DFT results

With DFT (r2SCAN), we obtain for Ti at the Rh Σ3 (111)[1-10] symmetric tilt GB (fcc) (most stable site, one solute atom per 0.75 nm²) a smallest Ti-Rh spacing around the Ti solute of 2.66 angstrom, a net Bader charge of the Ti solute of 1.55 e and a Voronoi volume of the Ti solute of 13.5 Å^3.

With r2SCAN + T-matrix, we obtain for a La atom occupying an Al lattice site in α-alumina [R-3c, rhombohedral] (neutral, La relaxed off the site) (remark: not checked against measurements) a ν_res for phonon scattering of 3.6 THz.

With HSE06 on r2SCAN geometries, we obtain for an O atom (bonded to 2 Ga and 1 Zn; 2.95 Å from the defect) at an O vacancy holding one H (charge +1; as H on metal; the missing O was bonded to 2 Ga and 2 Zn; nearest metals Zn at 1.6 Å, Zn at 1.9 Å, Ga at 3.1 Å, Zn at 3.1 Å and Ga at 3.2 Å) in amorphous Ga-Zn mixed oxide with a molar Ga-to-Zn ratio of 1:1 (remark: such values missed their lab check; a learned potential made the glass; includes a lasting rearrangement of the glass) a ¹⁷O quadrupole coupling C_Q (eQV_zz/h) of 6.23 MHz.

Calculations on a Ti atom (bonded to 2 O at 1.87 to 2.19 Å and 4 N at 2.05 to 2.21 Å; bonded to the added O; in the electrode's outer plane) at O on N's site (in the electrode's outer plane) in a stack of amorphous Al2O3 between TiN(001) electrodes with 5.2 more O per nm² with LAK ΔSCF on r2SCAN geometries (remark: atoms' shifts narrowly missed their lab check; one small model of the interface; the stack has a lower, rebuilt form) yield a change in the same atom's Ti 2p binding energy on introducing the defect of 0.00 eV.

With PBEsol on HSE06 geometries, we obtain for the F-vacancy pair (F_C–V_Si) in 4H-silicon carbide [P63mc, hexagonal] (4H polytype, charge +2, spin 3/2, on the hexagonal site of Si and the quasi-cubic site of C, about Cs symmetry) (remark: such values missed their lab check; a state with opposed spins is lower; not HSE06's ground state; not corrected for spin contamination) a ZFS parameter D (spin-spin only) of 1183 MHz and a magnitude of the zero-field splitting parameter E (spin-spin contribution only) of 0.00 MHz.

With r2SCAN+rVV10, we obtain for the reaction [C5H9O2]* + HfCp(NMe2)3 → NMe2* + [C5H9O2]Hf(C5H5)(NMe2)2 (HfCp(NMe2)3 = (cyclopentadienyl)tris(dimethylamido)hafnium) at a full inhibitor layer of pivalic acid (bound by tBuCOOH + OH* → C5H9O2* + H2O; 2.8 per nm²) on amorphous SiO2 with 4.1 OH per nm² (1.45 nm² cell) (remark: not checked against measurements; a spectator ligand has slipped on or left its metal; one patch of a glass that a learned potential made; the slab has a lower form) an energy of the transition state with respect to the separated reactants of 1.46 eV and a barrier height measured from the adsorbed state of 2.35 eV.

With harmonic transition-state theory on RPBE//rev-vdW-DF2, we obtain for the reaction Al(N(CH3)2)(MeCp)* → Al(N(CH3)2)* + (MeCp)* on Al/Sc-terminated Al3Sc(111) (remark: the surface itself rearranges) a 200 °C forward rate constant, log10(k/s⁻¹) of 9.0, a 300 °C forward rate constant, log10(k/s⁻¹) of 9.6, a 400 °C forward rate constant, log10(k/s⁻¹) of 10.1 and a log₁₀(k_−1/s⁻¹), reverse step, per site with θ = 1 for each reacting adsorbate, T = 300 °C of 3.9.

Calculations on gaseous GaH3(NHMe2) (name: (dimethylamine)trihydridogallium) with PBE0-D3(BJ)//ωB97X-D3(BJ) (remark: not checked against measurements) yield a vertical ionisation energy (VIE) of 9.61 eV and an adiabatic ionization energy (cation is a weakly bound complex of fragments) of 7.98 eV.